the (0001) Nb4O17Tc2 surface [P321] was studied in r²SCAN, where its surface energy equals 0.08 J/m2.

Within r²SCAN, Co4LiMn5N20Si10 [I-4] is found to have a volume of 10.2 Å³/atom.